DFT results

1. a-SiO₂ with a surface OH coverage of 4.1 per nm², inhibitor layer of 1-hexene (bound by BuCHCH2 + H* → C6H13*), cell footprint 1.45 nm²: optB88-vdW//r2SCAN+rVV10 (remark: r2SCAN+rVV10 missed its lab check on layers' densities and losses; one patch of a glass that a learned potential made; the slab has a lower form; this layer may not form) saturation coverage (until sites run out or further molecules gain over 0.6 eV less than the first) 3.4 molecules per nm²
2. clean Cu(111), inhibitor layer of 1,2,4-triazole (bound by triazole → C2H2N3* + ½ H2), cell footprint 1.48 nm²: optB88-vdW//r2SCAN+rVV10 (remark: r2SCAN+rVV10 missed its lab check on layers' densities and losses) saturation coverage (until sites run out or further molecules gain over 0.5 eV less than the first) 5.4 molecules per nm²
3. bare C54 TiSi₂(001) surface, inhibitor layer of butanal (bound by butanal → C4H7O* + H*), cell footprint 1.57 nm²: optB88-vdW//r2SCAN+rVV10 (remark: r2SCAN+rVV10 missed its lab check on layers' densities and losses; the slab has a lower form) saturation coverage (until sites run out or further molecules gain over 1.4 eV less than the first) 4.5 molecules per nm²
4. amorphous Ta2O5 with 4.7 OH per nm², inhibitor layer of pyridine (bound by pyridine → pyridine*), 1.27 nm² cell: HSE06-D3(BJ)//r2SCAN+rVV10 (remark: r2SCAN+rVV10 missed its lab check on layers' densities and losses; one more molecule would fit; one patch of a glass that a learned potential made; the slab has a lower form) saturation coverage (until sites run out or further molecules gain over 0.5 eV less than the first) 1.6 molecules per nm²
5. clean Ru(0001), inhibitor layer of 1-hexene (bound by BuCHCH2 → C6H11* + ½ H2), cell footprint 1.57 nm²: r2SCAN+rVV10 (remark: this method missed its lab check on layers' densities and losses; the full layer's count is a toss-up) saturation coverage (until sites run out or further molecules gain over 1.6 eV less than the first) 5.1 molecules per nm²
6. bare TiN(100) slab, inhibitor layer of bis(dimethylamino)dimethylsilane (bound by SiMe2(NMe2)2 → SiC4H12N* + C2H6N*), cell footprint 1.78 nm²: r2SCAN+rVV10 (remark: this method missed its lab check on layers' densities and losses) saturation coverage (until sites run out or further molecules gain over 0.5 eV less than the first) 1.1 molecules per nm²
7. amorphous Al2O3 with 7.2 OH per nm², inhibitor layer of tris(dimethylamino)(methyl)silane (bound by SiMe(NMe2)3 + H* → SiC5H15N2* + C2H7N), 1.11 nm² cell: HSE06-D3(BJ)//r2SCAN+rVV10 (remark: r2SCAN+rVV10 missed its lab check on layers' densities and losses; one patch of a glass that a learned potential made; the full layer is bonded otherwise than a lone molecule; the slab has a lower form) saturation coverage (until sites run out or further molecules gain over 0.7 eV less than the first) 1.8 molecules per nm²
8. a-HfO₂ with a surface OH coverage of 6.7 per nm², inhibitor layer of hexamethyldisilazane (bound by SiMe3(NHSiMe3) + H* → SiC3H9* + SiC3H11N), cell footprint 1.19 nm²: ωB97M-V//r2SCAN+rVV10 (remark: r2SCAN+rVV10 missed its lab check on layers' densities and losses; one patch of a glass that a learned potential made; this layer may not form) saturation coverage (until sites run out or further molecules gain over 0.5 eV less than the first) 3.3 molecules per nm²
9. β-Si₃N₄(0001) with 6.0 OH/nm² and 6.0 NH/nm², inhibitor layer of bis(dimethylamino)dimethylsilane (bound by SiMe2(NMe2)2 + H* → SiC4H12N* + C2H7N), cell footprint 1.50 nm²: r2SCAN+rVV10 (remark: this method missed its lab check on layers' densities and losses; the slab has a lower form) saturation coverage (until sites run out or further molecules gain over 0.6 eV less than the first) 2.0 molecules per nm²
10. clean Mo(110), inhibitor layer of imidazole (bound by imidazole → C3H3N2* + ½ H2), cell footprint 1.54 nm²: r2SCAN+rVV10 (remark: this method missed its lab check on layers' densities and losses) saturation coverage (until sites run out or further molecules gain over 2.0 eV less than the first) 5.9 molecules per nm²
11. bare Co(0001), inhibitor layer of acetic acid (bound by AcOH → C2H3O2* + ½ H2), 1.47 nm² cell: optB88-vdW//r2SCAN+rVV10 (remark: r2SCAN+rVV10 missed its lab check on layers' densities and losses) saturation coverage (until sites run out or further molecules gain over 0.9 eV less than the first) 7.5 molecules per nm²
12. bare W(110), inhibitor layer of pinacolborane (bound by HBpin → BC6H12O2* + ½ H2), 1.48 nm² cell: rev-vdW-DF2//r2SCAN+rVV10 (remark: r2SCAN+rVV10 missed its lab check on layers' densities and losses; this form may be reached only by further steps) saturation coverage (until sites run out or further molecules gain over 1.9 eV less than the first) 2.7 molecules per nm²
13. Cu₂O(100) surface bearing 5.6 bridging OH groups per nm², representing the native oxide of copper, inhibitor layer of acetic acid (bound by AcOH + OH* → C2H3O2* + H2O), cell footprint 1.43 nm²: HSE06-D3(BJ)//r2SCAN+rVV10 (remark: r2SCAN+rVV10 missed its lab check on layers' densities and losses) saturation coverage (until sites run out or further molecules gain over 0.7 eV less than the first) 5.6 molecules per nm²
14. wz-CoO(0001) with 5.7 bridging OH nm⁻², as a model of the native oxide on cobalt, inhibitor layer of (dimethylamino)trimethylsilane (bound by SiMe3(NMe2) + H* → SiC3H9* + C2H7N), cell footprint 1.40 nm²: optB88-vdW//r2SCAN+rVV10 (remark: r2SCAN+rVV10 missed its lab check on layers' densities and losses; this layer may not form; this method nearly closes the oxide's gap) saturation coverage (until sites run out or further molecules gain over 0.5 eV less than the first) 2.8 molecules per nm²